Ba4B2ON4 (space group No. 64), point defect H_i, in the growth limit that most favours this defect / r2SCAN with HSE06 band edges / defect formation energy at mid-gap 0.90 eV
Ba4La3F17 (space group No. 1), point defect La_i, in the growth limit that most favours this defect / r2SCAN with HSE06 band edges / defect formation energy at mid-gap -1.76 eV
Na3BP2 (space group No. 14), point defect Na_i, in the growth limit that most favours this defect / r2SCAN with HSE06 band edges (remark: further charges may be stable) / defect formation energy at mid-gap 0.39 eV
C10H6N2O4 (space group P-1), F on O's site, site 2i at 0.29 0.43 0.92, in equilibrium with the phases into which the crystal would decompose / r2SCAN+rVV10 with HSE06 band edges (remark: further charges may be stable) / defect formation energy at mid-gap 1.01 eV